At the DFT (PBEsol) level, the (100) surface of Al2NbRu (I-4m2) (film 7.9 angstroms in thickness) shows an E_vac − EF of 4.42 eV.
At the DFT (PBE) level, a neutral Ga-on-Al antisite in GaAlPSb (R3m) (28-atom cell) shows an avg. 1NN radial relaxation around the defect (+ outward, − inward) of 0.013 Å and a maximum host-atom displacement of 0.026 Å.
According to PET-OMat-S (machine-learned potential), the V(Mn) (q = 0) defect in C1b AuMnSn (24-atom supercell, elemental reference states) has a defect formation energy of 0.54 eV.
At the PBE+D3(BJ) level, thortveitite-type indium disilicate (remark: doubtful: it includes the strain energy of another functional's geometry) shows a formation energy per atom of -2.24 eV atom⁻¹.
At the DFT (PBE) level, Al3GaSb2Bi2 (C2) shows a theoretical density of 5.313 g/cc, an average nearest-neighbor distance of 2.724 Å, an a-axis lattice constant of 14.15 Å, a unit-cell parameter b of 6.334 Å, a lattice constant c of 6.334 Å and an angle β between the conventional lattice vectors a and c of 116.6 deg.
At the MS2 level, TaNbP2 (Pc) (remark: doubtful) shows a computed energy gap between occupied and unoccupied states of 0.354 eV.
According to rev-vdW-DF2, ordered Mg0.75Zn0.25Se (P-43m) has a harmonic average of the effective mass of holes over crystal directions of 0.388 m₀ and an E_mix (ref. ZnSe and MgSe, both F-43m) of 13.82 meV atom⁻¹.
At the DFT (PBEsol) level, the (100) surface of GdFeO3-type barium zirconium sulfide (film 14.2 angstroms in thickness) shows an electron affinity of 4.79 eV.